At the r²SCAN+rVV10 level, cubic zinc-blende AlN with 25% of the cations substituted by La (stress-free, one quasi-random Al36La12N48 cell) (remark: not checked against measurements) shows an energy relative to the wurtzite phase of 154.0 meV per formula unit.
According to LDA, cubic zinc-blende AlN with 41.7% of the cations substituted by Gd (stress-free, one quasi-random Al28Gd20N48 cell) (remark: not checked against measurements) has an energy relative to the wurtzite phase of 81.3 meV per formula unit.
According to HSE06 on r²SCAN+rVV10 geometries, layered hexagonal ZnO (constrained planar) with 50% of the cations replaced by Mg in complete columns along the c axis (stress-free, Zn24Mg24O48 cell) (remark: not checked against measurements) has an energy relative to the wurtzite phase of 32.9 meV per formula unit.
At the GGA-PBEsol level, Gd-doped layered hexagonal AlN (8.33% of cation sites, layers held flat) (stress-free, one quasi-random Al44Gd4N48 cell) (remark: not checked against measurements) shows an energy relative to the wurtzite phase of 192.4 meV per formula unit.
At the r²SCAN level, AlN in the flat-layer P6_3/mmc-type hexagonal structure (planarity imposed), with Mg on 25% and Ta on 12.5% of cation sites (stress-free, one quasi-random Al30Mg12Ta6N48 cell) (remark: not checked against measurements) shows an energy relative to the wurtzite phase of 62.9 meV per formula unit.
According to r²SCAN, cubic zinc-blende GaN with 33.3% of the cations substituted by Sc (stress-free, one quasi-random Ga32Sc16N48 cell) (remark: not checked against measurements) has an energy relative to the wurtzite phase of 30.2 meV per formula unit.
At the r²SCAN level, Sc-doped rocksalt GaN with 45.8% of the cation sites substituted (stress-free, one quasi-random Ga26Sc22N48 cell) (remark: the same calculation in r2SCAN+rVV10 missed its lab check) shows an energy relative to the wurtzite phase of 238.5 meV per formula unit.
According to GGA-PBEsol, cubic zinc-blende Al₀.₆₇Sc₀.₃₃N with 8.33% of the cations substituted by Lu (stress-free, one quasi-random Al28Sc16Lu4N48 cell) (remark: not checked against measurements) has an energy relative to the wurtzite phase of 125.2 meV per formula unit.
At the GGA-PBEsol level, AlN in the flat-layer P6_3/mmc-type hexagonal structure (planarity imposed), with B on 12.5% and Y on 12.5% of cation sites (stress-free, one quasi-random Al36B6Y6N48 cell) (remark: not checked against measurements) shows an energy relative to the wurtzite phase of 239.0 meV per formula unit.
At the LDA level, cubic zinc-blende AlN with 33.3% of the cations substituted by Dy (stress-free, one quasi-random Al32Dy16N48 cell) (remark: not checked against measurements) shows an energy relative to the wurtzite phase of 90.4 meV per formula unit.
According to GGA-PBEsol, rock salt AlN with Si on 12.5% of the cation sites and compensating vacancies on 4.17% of the cation sites (stress-free, one quasi-random Al40Si6N48 cell) (remark: the same calculation in r2SCAN+rVV10 missed its lab check) has an energy relative to the wurtzite phase of 219.5 meV per formula unit.
At the GGA-PBEsol level, cubic zinc-blende Al₀.₇₅Sc₀.₂₅N with 16.7% of the cations substituted by La (stress-free, one quasi-random Al28Sc12La8N48 cell) (remark: not checked against measurements) shows an energy relative to the wurtzite phase of 77.5 meV per formula unit.
According to r²SCAN, rock salt Al0.67Sc0.33N with Ca on 8.33% of the cation sites and O on 8.33% of the anion sites (stress-free, one quasi-random Al28Sc16Ca4N44O4 cell) (remark: the same calculation in r2SCAN+rVV10 missed its lab check) has an energy relative to the wurtzite phase of 170.6 meV per formula unit.
According to r²SCAN+rVV10, Ti-doped layered hexagonal Al₀.₆₇Sc₀.₃₃N with charge-compensating cation vacancies (Ti on 6.25%, vacancies on 2.08% of cation sites), layers held flat (stress-free, one quasi-random Al28Sc16Ti3N48 cell) (remark: not checked against measurements) has an energy relative to the wurtzite phase of 34.4 meV per formula unit.
According to HSE06 on r²SCAN+rVV10 geometries, rock salt GaN with Mg on 12.5% of the cation sites and Hf on 12.5% of the cation sites (stress-free, one quasi-random Ga36Mg6Hf6N48 cell) (remark: the same calculation in r2SCAN+rVV10 missed its lab check) has an energy relative to the wurtzite phase of 550.6 meV per formula unit.
According to LDA, layered hexagonal (held flat) GaN with Zn on 8.33% of the cation sites and Si on 8.33% of the cation sites (stress-free, one quasi-random Ga40Zn4Si4N48 cell) (remark: not checked against measurements) has an energy relative to the wurtzite phase of 449.9 meV per formula unit.